DFT results

compound, theory, result
1L-HfS2/1L-WTeS, r2SCAN+rVV10 with HSE06 band edges, conduction-band edge of HfS2 above that of WTeS -0.471 eV
1L-MgPSe3/1L-SiH, r2SCAN+rVV10 with HSE06 band edges, conduction-band edge of MgPSe3 above that of SiH -0.904 eV
GeI2 on HfS3, r2SCAN+rVV10 with HSE06 band edges, conduction-band edge of GeI2 above that of HfS3 1.035 eV
1L-ZrNI/1L-ZrNCl, r2SCAN+rVV10 with HSE06 band edges, conduction-band edge of ZrNI above that of ZrNCl 0.346 eV
1L-MgPSe3/1L-BiOI, r2SCAN+rVV10 with HSE06 band edges, conduction-band edge of MgPSe3 above that of BiOI 1.221 eV
1L-Mo0.75W0.25Se2/1L-MoTeSe, r2SCAN+rVV10 with HSE06 band edges, conduction-band edge of Mo0.75W0.25Se2 above that of MoTeSe 0.407 eV